Simulation summary

Within PBE, MoGaAs (I4mm) (-0.8% biaxial strain in the (110) plane) is found to have a N(E) within ~0.2 eV of E_F of 0.207 states/eV per atom and an average electron speed at the Fermi level of 3.549 10⁵ m/s.
Within LDA, TiBr₂ (P3̄m1) is found to have a N(E) within ~0.2 eV of E_F of 0.764 states/eV per atom, an average electron speed at the Fermi level of 2.528 10⁵ m/s and a maximum spin magnetic moment on a single atom of 0.000 μ_B.
Within MS2, NiAg (R3̄m) (+1% uniaxial strain along [0001]) (remark: doubtful) is found to have a N(E) within ~0.2 eV of E_F of 1.002 states/eV per atom.
CrCdSTe (P3m1) (+1% uniaxial strain along [1-100]) was studied in PBE, where its N(E) within ~0.2 eV of E_F equals 0.556 states/eV per atom, its average electron speed at the Fermi level equals 3.446 10⁵ m/s, its degree of spin polarisation around E_F equals 1.87 % and its maximum spin magnetic moment on a single atom equals 3.005 μ_B.
Within r²SCAN, Ta₃As₅ (Pmmm) (at 8 GPa) is found to have a N(E) within ~0.2 eV of E_F of 0.495 states/eV per atom.
PtPd₂NiSi₄ (Pm) was studied in r²SCAN, where its N(E) within ~0.2 eV of E_F equals 0.244 states/eV per atom.
NbZrO₄ (P4̄m2) was studied in r²SCAN, where its N(E) within ~0.2 eV of E_F equals 0.635 states/eV per atom.
Mn₂Sb₂Te₅ (P3̄m1) (+4.5% shear strain between [1-100] and [0001]) was studied in rev-vdW-DF2, where its N(E) within ~0.2 eV of E_F equals 0.288 states/eV per atom, its degree of spin polarisation around E_F equals 12.81 %, its maximum spin magnetic moment on a single atom equals 4.121 μ_B, its strain energy equals 4.872 meV/atom and its τ_shear equals 1.228 GPa.